First-principles data

Within r2SCAN+rVV10, C18H20Cl6N2O2Pt in P-1, No. 2 is found to have a K/G of 2.71, a longitudinal sound velocity vL of 3.11 km/s, a transverse sound velocity of 1.55 km/s, an average sound velocity of 1.73 km/s, a Debye characteristic temperature of 231 K and a minimal lattice thermal conductivity (k_min) of 0.69 W/m-K.